First-principles data

Q: What does PBE0-D3(BJ) on r2SCAN+rVV10 geometries give for the reaction La-O + HBr → La-Br + H-O of one molecule with one La-O bond in amorphous La2Si2O7 (at one 2.64 Å bond picked as typical, with the attacked La bonded to 8 O, and the leaving O to 1 Si and 3 La at angles of 94°, 98° and 113° to the bond) (remark: a learned potential made the glass; the molecule falls apart with no barrier; the attacked bond doesn't fully break)?
A: The computed Γ–Γ gap of the periodic cell in the product configuration is 6.80 eV.